{"formula": "thermal ALD of Mo on Mo(110) from Mo(PhMe)2, then O3, then H2", "case": "doses: 10 Pa for 2 s then 100 Pa for 10 s then 100 Pa for 10 s, with 5 s purges", "xc": "a mean-field microkinetic model on r2SCAN+rVV10//rev-vdW-DF2 (worse than guessing on published processes)", "remark": "this model missed its lab check; depends on steps whose barriers are unknown; the model has no sink for the precursor's carbon, so any that stays limits growth; saturation is unsure, as dense layers rebuild the surface; self-limited growth", "net Mo growth per cycle (400 °C) [atoms/nm²]": 1.1}